Calculated properties

| Compound | Symmetry | Case | Theory | Remark | Result |
|---|---|---|---|---|---|
| TlH$_2$PO$_3$ | Pna2$_1$ | - | r2SCAN | signs depend on the cell's orientation | d$_{32}$ (SHG) 1.05 pm/V; d$_{31}$ (SHG) 0.67 pm/V; d$_{33}$ (SHG) 0.44 pm/V |
| Ca2SiS4 | Pnma | electrons | HSE06 with spin–orbit coupling | - | Seebeck coefficient S at T = 900 K and doping concentration 1e+18 cm⁻³ -681 μV K⁻¹; Seebeck coefficient S at T = 900 K and doping concentration 1e+19 cm⁻³ -482 μV K⁻¹; Seebeck coefficient S at T = 900 K and doping concentration 1e+20 cm⁻³ -285 μV K⁻¹; Seebeck coefficient S at T = 900 K and doping concentration 1e+21 cm⁻³ -106 μV K⁻¹ |